amorphous In-Ga-Zn-O (In:Ga:Zn = 3:1:1), In atom (bonded to 5 O; 3.61 Å from the defect) at an O vacancy holding one H (charge +1; as H on metal; the missing O was bonded to 1 In and 3 Zn; nearest metals Zn at 2.0 Å, Zn at 2.1 Å, Zn at 2.4 Å, In at 2.5 Å and In at 3.0 Å); HSE06 on r²SCAN geometries (remark: such values missed their lab check, which had only other elements; a learned potential made the glass); ¹¹⁵In C_Q 253 MHz
reduced-density amorphous InGaZnO4 (ρ = 4.75 g cm⁻³), In atom (bonded to 5 O; 3.75 Å from the defect) at an O vacancy (charge 0; the missing O was bonded to 3 In and 1 Ga; nearest metals In at 1.6 Å, In at 2.2 Å, In at 2.5 Å, Ga at 2.6 Å and Zn at 3.4 Å); LAK on r²SCAN geometries (remark: such values missed their lab check, which had only other elements; a learned potential made the glass); ¹¹⁵In C_Q 262 MHz
amorphous In-Ga-Zn oxide (In:Ga:Zn = 5:1:6), In atom (bonded to 5 O; 3.78 Å from the defect) at interstitial H (charge +1; as a hydroxyl; nearest metals Zn at 2.3 Å, Zn at 2.5 Å, In at 2.5 Å, In at 2.7 Å and In at 2.9 Å); DFT (r2SCAN) (remark: such values missed their lab check, which had only other elements; a learned potential made the glass); ¹¹⁵In C_Q -216 MHz; asymmetry parameter of the nuclear quadrupole interaction 0.12
amorphous In-Ga-Zn-O (In:Ga:Zn = 4:2:3), In atom (bonded to 5 O; 3.50 Å from the defect) at interstitial H (charge -1; as a hydroxyl; nearest metals In at 2.6 Å, In at 2.7 Å, In at 3.0 Å, Zn at 3.0 Å and In at 3.2 Å); HSE06 on r²SCAN geometries (remark: such values missed their lab check, which had only other elements; a learned potential made the glass; metals trap two of the electrons, and in HSE06 such forms are almost never as stable as charge +1); ¹¹⁵In C_Q 328 MHz